First-principles data

Within r2SCAN, Ag3PSe4 (Pmn21) is found to have a calculated band gap of 0.84 eV. Within r2SCAN, Be2F8Zr (I-4) is found to have an atomic volume of 10.3 Å3/atom. AgAuRa (Pmmm) was studied in isotropic Eliashberg theory in PBEsol, where its superconducting Tc within the isotropic approximation to Eliashberg theory equals 0.0 K. Lu2HfSe4 (Cmmm) was studied in r2SCAN+rVV10, where its solar-weighted absorptance of a planar surface equals 60 %, its plasmonic FOM (−Re ε/Im ε) at 633 nm equals 0.00, its reflectivity at 633 nm equals 18 %, its light transmittance τv of a layer of thickness 200 nm under daylight illumination equals 4 % and its polarization contrast in reflectance at 633 nm equals 17 points. La2MgO10Si3 (P-1) was studied in r2SCAN, where its ρ_calc equals 4.89 g/cc, its energy relative to competing phases equals 84 meV atom⁻¹ and its energy of cohesion equals 6.52 eV atom⁻¹. Within PBEsol, La2Zn (I4/mmm) is found to have a net magnetization of 0.00 μB per atom. YB3O6 (yttrium metaborate) (Ibam) was studied in HSE06, where its calculated Eg^dir equals 7.20 eV. Within HSE06, As4CuInSi2 (I-4) is found to have a calculated Eg^dir of 1.45 eV. Within r2SCAN, B4MgTi (P6/mmm) is found to have an energy relative to competing phases of 24 meV atom⁻¹ and a D(EF) of 0.13 per eV per atom. Within an independent-particle absorption spectrum (r2SCAN, shifted to HSE06's gap), AlMg4NaP4 (P-3m1) (gap: HSE06, wavelength: 589, thickness: 500) is found to have a calculated energy of the absorption threshold above the fundamental gap of 1.22 eV, a refractive index n (λ = 589 nm) of 3.00 and a Δn at 589 nm of 0.073. Ca2Pd2Be (Immm) was studied in r2SCAN, where its atomic volume equals 20.0 Å3/atom. In3LuY4 (Cmcm) was studied in r2SCAN, where its ρ_calc equals 6.27 g/cc, its energy of cohesion equals 4.01 eV atom⁻¹ and its D(EF) equals 1.167 per eV per atom. Within r2SCAN+rVV10, Ba3CrN3 (P63/m) (wavelength: 633, thickness: 10) is found to have a reflectivity at 633 nm of 23 %, a plasmonic FOM (−Re ε/Im ε) at 633 nm of 0.00, a L* value of 58, a colour coordinate a* of -4, a b* of 4 and a chroma of 6. As4BrO6Tl (P6/mmm) was studied in rev-vdW-DF2, where its net magnetization equals 0.00 μB per atom. Within r2SCAN, Ru4Sb12Sr (Im-3) is found to have a ρ_calc of 7.92 g/cc, an energy relative to competing phases of -17 meV atom⁻¹, an energy of cohesion of 3.75 eV atom⁻¹ and a D(EF) of 0.43 per eV per atom. LiScSe2 (R-3m) was studied in r2SCAN, of the electrons alone, where its optical anisotropy Δn equals 0.384 and its refraction index equals 2.678. Within r2SCAN, ThTe (thorium monotelluride) (P63/mmc) is found to have a ΔEf of -1.24 eV atom⁻¹. Within r2SCAN, LiMgSi (P-62m) is found to have a ρ_calc of 1.88 g/cc, an energy of cohesion of 2.80 eV atom⁻¹ and a D(EF) of 0.143 per eV per atom. I-copper tungsten sulfide (I-42m) was studied in r2SCAN, where its bulk modulus B0 equals 44 GPa. AsMg5Na (P4/nmm) was studied in r2SCAN+rVV10, where its free-carrier plasma frequency along the direction where it is highest equals 4.99 eV and its range of the plasma energy ħω_p over all directions (highest minus lowest) equals 3.27 eV. Within r2SCAN, ordered Na0.5Li0.5WNF4 (P1) is found to have a ρ_calc of 4.82 g/cc, an energy relative to competing phases of 16 meV atom⁻¹ and an energy of cohesion of 4.94 eV atom⁻¹. PtIn6Ga2O8 (Fm-3m) was studied in HSE06, where its calculated band gap equals 1.62 eV. Ir2Li5 (P4/mbm) was studied in r2SCAN+rVV10, where its atomic volume equals 14.7 Å3/atom. HoI3O9 (R-3) was studied in r2SCAN+D4 (remark: 4f moments left out), where its net magnetization equals 0.00 μB per atom.